When TaNb3Ru4 in Imm2 is calculated with r2SCAN, the mean distance from Nb to its 14 nearest neighbours is 2.927 Å.

When Ta3NbRu4 in Imm2 is calculated with r2SCAN, the mean distance from Nb to its 14 nearest neighbours is 2.926 Å.

When TaNb3Rh4In2 in Amm2 is calculated with r2SCAN, the mean distance from Nb to its 14 nearest neighbours is 2.960 Å.